First-principles data

BCrF₆In (P1, No. 1) (magnetic ordering: 120° spiral) was studied in PBEsol, where its mean distance to the nearest neighbour equals 1.665 Å.